DFT results

Formula & Case & Method & Remark & H···O distance for the cleaved bond in the product [Å] & H–O Mayer bond order in the product (broken bond) & Newly formed Ru–H bond distance in the product [Å] & Mayer bond order between the newly bonded Ru and H atoms in the product & Newly formed Ru–O bond distance in the product [Å] & Mayer bond order between the newly bonded Ru and O atoms in the product \\
\hline
gas-phase reaction Ru(chd)(CO)2 + B(OH)(OSiH3)2 → RuH(OB(OSiH3)2)(chd)(CO)2 & second reactant: a molecular model of boron's hydroxyl; surface modeled: silica; chd: 1,3-cyclohexadiene & ωB97X-D3(BJ) & a species has a lower, rearranged form; the path may end in a higher isomer of the product & 3.68 & 0.00 & 1.59 & 0.78 & 2.13 & 0.44 \\